DFT results

Formula, System, Theory, Remark, Result
"amorphous multicomponent oxide with In, Ga and Zn cations in a mole ratio of 4:1:1", "O atom (bonded to 2 In and 1 Ga at 1.84 to 2.17 Å) (the lower in coupling of 2 such), non-defective cell, melt-quench realization 6", LAK on r2SCAN geometries, such values missed their lab check; a learned potential made the glass, ¹⁷O quadrupole coupling constant (C_Q) 4.52 MHz
amorphous Ga-Zn-O with Ga:Zn = 1:2, "O atom (bonded to 2 Ga and 2 Zn; 2.74 Å from the defect) at an O vacancy (charge 0; the missing O was bonded to 1 Ga and 3 Zn; nearest metals Ga at 1.4 Å, Zn at 1.6 Å, Zn at 2.2 Å, Zn at 2.3 Å and Zn at 3.2 Å)", r²SCAN, such values missed their lab check; a learned potential made the glass, ¹⁷O quadrupole coupling constant (C_Q) -3.44 MHz; EFG asymmetry parameter η 0.46
amorphous In-Ga-Zn oxide (In:Ga:Zn = 10:1:1), "O atom (bonded to 4 In; 3.80 Å from the defect) at two interstitial H from a split H2 (charge 0; as one H on metal and a hydroxyl; the metals nearest to either H are In at 1.9 Å, In at 2.0 Å, In at 2.5 Å, In at 2.6 Å and In at 2.7 Å)", LAK on r2SCAN geometries, such values missed their lab check; a learned potential made the glass, ¹⁷O quadrupole coupling constant (C_Q) -1.87 MHz
3C-SiC (space group F-43m) with 1.56% of the Si atoms replaced by B (7.6×10²⁰ cm⁻³), "neutral dopants in a periodic supercell, undoped r2SCAN lattice parameters", r²SCAN, not checked against measurements, "average relative change in lattice parameter for an unconstrained cell -0.156 %; ratio of linear lattice strain to dopant concentration, ε/N -2.07 Å³; calculated ΔEg from dopant-induced strain only -0.003 eV"
Li interstitial in a-W36Si14N50, "starting positions at the largest voids, after relaxation, mean over sites", RPBE on r2SCAN geometries, "the same calculation in r2SCAN missed its lab check; a learned potential made the glass; an estimate, as the glass settled further at some sites; single hops understate the barrier to diffusion", saddle-point energy of the lowest-barrier hop relative to bulk Li -0.24 eV
amorphous Ga-Zn oxide (Ga:Zn = 5:1), "O atom (bonded to 3 Ga; to 3 Ga and 1 Zn without the defect; 2.78 Å from the defect) at an O vacancy (charge +2; the missing O was bonded to 3 Ga; nearest metals Ga at 2.0 Å, Ga at 2.1 Å, Ga at 2.7 Å, Ga at 2.7 Å and Zn at 3.2 Å)", LAK on r2SCAN geometries, such values missed their lab check; a learned potential made the glass, ¹⁷O quadrupole coupling constant (C_Q) 4.20 MHz
SrF2(111) facet, "reaction Sr(OCH3)* + F* + CH3OH(g) → Sr(OCH3)2* + HF(g) at a top Sr atom (originally bonded to 7 F), periodic surface cell, 1.29 nm² in area", ωB97M-V//r2SCAN+rVV10, not checked against measurements, ligand uptake energy (negative = exothermic) 0.87 eV
the aqueous cleavage of the Ge-O bond of Ge(SiH3)3-OH (a cluster model of SiGe) by F⁻, "3 further explicit waters, etchant at 1 mol/L, an alternative to the lowest path found, associative path", ωB97M-V/SMD//B3LYP-D4, "this method missed its lab check; rough, as a constrained structure stands in for a saddle", "effective activation Gibbs energy at 25 °C (maximum rise above the lowest preceding minimum, reactants included) 81.8 kJ/mol"